Formula, Symmetry, System, Theory, Remark, Result
cubic diamond (C), -, "Mg on a lattice site, charge +1, spin 3/2, about Td symmetry, nucleus: C with 4 C at 1.52 to 1.55 Å, 2.31 Å from the atom with the most spin, mean of 12 alike", DD-PBE0 on HSE06 geometries, -, ¹³C isotropic hyperfine parameter a_iso 8.83 MHz; axial component b of the carbon-13 hyperfine tensor (A∥ = a + 2b) 1.93 MHz; N↑ − N↓ in the atom's Voronoi cell 0.041 electrons
4H-SiC, P63mc, "C antisite on the Si site next to the Si vacancy, 4H polytype, charge -3, spin 1/2, on the hexagonal site of Si and the quasi-cubic site of Si, about Cs symmetry, nucleus: C with 1 C at 1.69 Å and 3 Si at 1.92 to 1.95 Å, 2.74 Å from the atom with the most spin", r²SCAN on HSE06 geometries, in a test radical the isotropic part was over 25% off the all-electron value, ¹³C isotropic hyperfine parameter a_iso 25.7 MHz; axial component b of the carbon-13 hyperfine tensor (A∥ = a + 2b) 4.59 MHz
beta-Si3N4, -, "C substitutional on Si next to the N vacancy, charge 0, spin 1/2, on the N site with 3 Si at a mean 1.73 Å, about Cs symmetry, nucleus: C with 3 N at 1.45 to 1.46 Å, part of the defect and with the most spin", r²SCAN on HSE06 geometries, in a test radical the isotropic part was over 25% off the all-electron value, ¹³C isotropic hyperfine parameter a_iso 302 MHz; axial component b of the carbon-13 hyperfine tensor (A∥ = a + 2b) 73.5 MHz
alpha-quartz SiO2, P3221, "Al on Si's site next to C on Si's site, charge 0, spin 1/2, about C1 symmetry, nucleus: C with 3 O at 1.24 to 1.30 Å, part of the defect, 2.52 Å from the atom with the most spin", DD-PBE0 on HSE06 geometries, -, ¹³C isotropic hyperfine parameter a_iso -0.07 MHz; axial component b of the carbon-13 hyperfine tensor (A∥ = a + 2b) 0.99 MHz; N↑ − N↓ in the atom's Voronoi cell -0.002 electrons